Simulation summary

## HgSbF6 (space group P42/mcm)
r2SCAN results
net magnetic moment μ: 0.00 Bohr magnetons per atom

## Sr2TiPt4Ge3 (space group P-4m2)
r2SCAN results
net magnetic moment μ: 0.00 Bohr magnetons per atom

## Y6RhPd2 (space group P21/c)
r2SCAN results
net magnetic moment μ: 0.00 Bohr magnetons per atom

## W₂V₃Fe₃Li₄O₁₆ (space group #1)
r2SCAN+U results
net magnetic moment μ: 0.04 Bohr magnetons per atom

## AgH₂F₆ (space group #12)
r2SCAN+rVV10 results
net magnetic moment μ: 0.00 Bohr magnetons per atom

## TiCoPdGa (space group F-43m)
r2SCAN results
net magnetic moment μ: 0.00 Bohr magnetons per atom

## NaTl4Np3S8 (space group R-3m)
r2SCAN+rVV10 results
net magnetic moment μ: 0.62 Bohr magnetons per atom

## C₃₂H₂₈N₆NiO₄ (space group #2)
r2SCAN+rVV10 results
net magnetic moment μ: 0.03 Bohr magnetons per atom

## ZnIrFe (space group #63)
r2SCAN results
net magnetic moment μ: 0.00 Bohr magnetons per atom

## FeHfGe (space group #139)
r2SCAN results
net magnetic moment μ: 0.86 Bohr magnetons per atom

## La₈Si₃Sb₃ (space group #5)
r2SCAN+rVV10 results
net magnetic moment μ: 0.00 Bohr magnetons per atom

## Sc₂MnMgO₆ (space group #148)
r2SCAN+U results
net magnetic moment μ: 0.30 Bohr magnetons per atom

## FeRu5 (space group Amm2)
r2SCAN results
net magnetic moment μ: 0.00 Bohr magnetons per atom

## Y2In3PuTe6 (space group C2/m)
r2SCAN+rVV10 results
net magnetic moment μ: 0.00 Bohr magnetons per atom

## HfGd₂O₅ (space group #63)
r2SCAN results
net magnetic moment μ: 0.00 Bohr magnetons per atom

## Mn₂NiLi₂O₆ (space group #64)
r2SCAN+U results
net magnetic moment μ: 0.00 Bohr magnetons per atom

## Na2LiCuBr5 (space group Cmc21)
r2SCAN+U+rVV10 results
net magnetic moment μ: 0.00 Bohr magnetons per atom

## PtEuBr₆ (space group #15)
r2SCAN+rVV10 results
net magnetic moment μ: 0.87 Bohr magnetons per atom

## Ru₃MnSi₂ (space group #123)
r2SCAN results
net magnetic moment μ: 0.00 Bohr magnetons per atom

## NbV4In (space group F-43m)
r2SCAN results
net magnetic moment μ: 0.00 Bohr magnetons per atom

## Ni₅GeS₂ (space group #139)
r2SCAN+rVV10 results
net magnetic moment μ: 0.00 Bohr magnetons per atom

## Fe₂LaBaO₆ (space group #123)
r2SCAN+U results
net magnetic moment μ: 0.00 Bohr magnetons per atom

## CuZnAs2O7 (space group P21/c)
r2SCAN+U results
net magnetic moment μ: 0.00 Bohr magnetons per atom

## C₈H₁₂MnN₁₀O₂ (space group #9)
r2SCAN+rVV10 results
net magnetic moment μ: 0.00 Bohr magnetons per atom